DFT results

gaseous Hf(N(SiH3)2)(CH3O)3 / ωB97X-D3(BJ) / μ: 2.13 D
aqueous species Ru(H2PO4)(H2O)5⁺, octahedral, singlet, ligand bound by 1 phosphoryl O, protonated at phosphoryl O ×2; ligand, in any protonation state: phosphate / B3LYP-D4/C-PCM with no outer waters / oxygen–hydrogen bond length for the most positive hydrogen: 0.973 Å / ZPVE: 435.6 kJ mol⁻¹ / ruthenium coordination number (CN): 6
CuAu-type InGaAs2, point defect O_As, chemically ordered alloy, most stable configuration at every charge state / HSE06 (remark: not checked against measurements) / V_rel (q = +1, EF = VBM): -11.5 Å³ / V_rel (q = +1, EF = CBM): 5.1 Å³ / dΔE_f/dε for (001) in-plane biaxial strain (positive in tension), q = +1, εF = 0 at the VBM: -10 meV/% / lower limit over orientations of the formation energy vs. tensile strain slope, [100] uniaxial stress in the tetragonal setting, charge +1, Fermi energy at the valence band edge: -51 meV/% / upper limit over orientations of the formation energy vs. tensile strain slope, [100] uniaxial stress in the tetragonal setting, charge +1, Fermi energy at the valence band edge: 41 meV/%
amorphous oxide with a metal composition of In:Ga:Zn = 4:2:3, O atom (bonded to 1 In and 2 Ga at 1.84 to 2.10 Å), sample 5, generated by quenching, no defect introduced / HSE06 on r2SCAN geometries (remark: such values missed their lab check; a learned potential made the glass) / ¹⁷O C_Q: 5.14 MHz
reaction Mo(CH2CHCH2)Cp(CO)2(g) + 14/3 O3(g) → Mo(s) + 6 CO2(g) + 4 CO(g) + 5 H2(g) / ωB97M-V with measured sublimation enthalpies (remark: this method missed its lab check) / change in enthalpy on reaction, ΔH, at 298 K: -36.05 eV
aq. HO2⁻ oxidation of SiH(SiH3)(OH)-SiH3 (Si-Si bond, Si cluster model), 3 more waters included explicitly, 1 mol dm⁻³ etchant, oxidation proceeds stepwise / ωB97M-V/C-PCM//B3LYP-D4 (remark: this method missed its lab check) / effective activation Gibbs energy at 25 °C (maximum rise above the lowest preceding minimum, reactants included): 26.9 kJ mol⁻¹ / common logarithm of the transition-state theory (TST) rate per bond per second in 1 molar etchant at 25 °C: 8.1
gaseous GeH2FCl, name: chlorofluorogermane / binary-encounter-Bethe (BEB) theory on Hartree-Fock orbitals with an ωB97M-V threshold / total electron ionization (EI) cross-section maximum: 7.39 Å²
aqueous conversion of [MoO3Cl]⁻ (tetrahedral, singlet) to [MoO2Cl(OH)2(H2O)]⁻ (octahedral, singlet), water gained or lost referenced to the liquid / ωB97M-V/SMD//B3LYP-D4 with 12 explicit outer waters and a learned potential's vibrations (remark: not checked against measurements; unsure by about 10 kJ/mol) / standard-state Gibbs free energy change (25 °C): 3.0 kJ mol⁻¹
amorphous oxide with a metal composition of In:Ga:Zn = 2:3:1, O atom (bonded to 2 In, 1 Ga and 1 Zn; 3.88 Å from the defect) at interstitial H (charge -1; as a hydroxyl; nearest metals Ga at 2.5 Å, Ga at 2.7 Å, In at 2.8 Å, In at 3.0 Å and Ga at 3.2 Å) / LAK on r2SCAN geometries (remark: such values missed their lab check; a learned potential made the glass; it may ionize in a larger cell; metals trap two of the electrons, and in HSE06 such forms are almost never as stable as charge +1) / ¹⁷O C_Q: -2.90 MHz
vitreous SrTiO3, reaction Sr-O + H2O → Sr-OH + H-O of one molecule with one Sr-O bond, at one 2.41 Å bond picked for a low product, with the attacked Sr bonded to 7 O, and the leaving O to 1 Ti and 3 Sr at angles of 98°, 112° and 116° to the bond / r2SCAN+rVV10 (remark: not checked against measurements; a learned potential made the glass; other bonds change too; the search is unsure in glasses with a metal) / insertion energy of the intact molecule from the gas phase to a site beside the bond in the empty glass: -1.22 eV
(0001) surface of AlN, three quarters of its topmost aluminum atoms capped by NH2 and the remainder by NH3, following adsorption of 8.0 HF per square nanometer, A = 1.00 nm² per surface cell / r2SCAN+rVV10 (remark: from a provisional projection; the polar slab has an unscreened field) / mean ICOHP per H-N bond, added H with 1 N neighbors: -8.84 eV / mean ICOBI per H–N bond, added H with 1 N neighbours: 0.86
dissociative electron capture by gaseous BHBr2 to give BHBr⁻ and atomic bromine / r2SCAN-D4//ωB97X-D3(BJ) (remark: not checked against measurements) / thermodynamic threshold energy at 0 K: 3.67 eV